{"compound": "Mg3Y2Au4", "space_group": "P-3m1, #164", "system": "(11-20) face, 9.5 Å thin film", "method": "PET-OMat-S (machine-learned potential)", "surface formation energy [J/m²]": 0.9}
{"compound": "Ti3MnRh2", "space_group": "P4/mmm, #123", "system": "W_Ti defect (14-fold site), 1 of 12 replaced", "method": "r²SCAN", "DOS near E_F (about ±0.4 eV) [states/eV per atom]": 0.823}
{"compound": "Ti3C2O", "space_group": "C2/m, #12", "system": "(010) face, 4.5 Å thin film", "method": "BEEF-vdW", "vacuum work function [eV]": 3.7}
{"compound": "La2Sb", "space_group": "Pnma, #62", "system": "(001) face, 10.5 Å thin film", "method": "r²SCAN", "surface formation energy [J/m²]": 0.8}